Computed values

crystal & space group & system & theory & remark & surface energy [J/m2] & measured \\
\hline
CdZnO2 & Pmn21 & (100) surface, 5.1 Å film & DFT-PBEsol & - & 0.90 & - \\
delta′-NbN & - & (10-10) surface, 7.7 Å thick film & rev-vdW-DF2 & doubtful: it includes the strain energy of another functional's geometry & 2.54 & - \\
GaInN$_2$ & Pmn2$_1$, #31 & (100) surface, 5.0 Å thick film & DFT-PBEsol & - & 1.56 & - \\
Li$_2$O & Fm-3m, #225 & (111) surface, 15.9 Å thick film & DFT (LDA) & doubtful: it includes the strain energy of another functional's geometry & 0.83 & - \\
Au & Fm-3m, #225 & (110) surface, 5.7 Å thick film & DFT-r2SCAN & - & 1.07 & Au (Fm-3m): mean surface energy 1.41 J/m² (near melting point) \\
K$_2$ClBr & P4/mmm, #123 & (110) surface, 6.6 Å thick film & DFT-PBE & - & 0.10 & - \\
In3PSb2 & Imm2 & (010) surface, 6.7 Å film & PBE+D3(BJ) & doubtful: it includes the strain energy of another functional's geometry & 0.58 & - \\
hexagonal ZnSe & - & (11-20) surface, 11.9 Å thick film & MACE-MPA-0 (machine-learned potential) & - & 0.28 & ZnSe (F-43m): surface energy 0.6 J/m² ((110) face, fracture energy, fracture experiments) \\
wurtzite GaAs & P6$_3$mc, #186 & (10-10) surface, 3.5 Å thick film & DFT-PBEsol & - & 0.51 & GaAs (zinc-blende, F-43m): surface energy 0.86 J/m² ((110) face) \\
TaYO$_4$ & P2/c, #13 & (010) surface, 16.1 Å thick film & MACE-MPA-0 (machine-learned potential) & - & 0.60 & - \\
rock-salt LaSb & Fm-3m, #225 & (001) surface, 16.4 Å thick film & DFT-PBE & - & 0.48 & - \\
C54 TiGe2 & Fddd & (001) surface, 6.6 Å film & PET-OMat-S (machine-learned potential) & - & 1.35 & - \\
NiCo$_2$Si$_6$ & Immm, #71 & (100) surface, 3.8 Å thick film & MACE-MPA-0 (machine-learned potential) & - & 1.52 & - \\
zinc-blende InSb & - & (110) surface, 9.4 Å thick film & revPBE & doubtful: it includes the strain energy of another functional's geometry & 0.28 & - \\
MgGaScO$_4$ & R3m, #160 & (11-20) surface, 6.7 Å thick film & PET-OMAD-S (machine-learned potential) & - & 1.23 & - \\
rhombohedral Bi & - & (0001) surface, 3.9 Å thick film & DFT-PBEsol & - & 0.24 & Bi (phase not stated): mean surface energy 0.5 J/m² (513 K) \\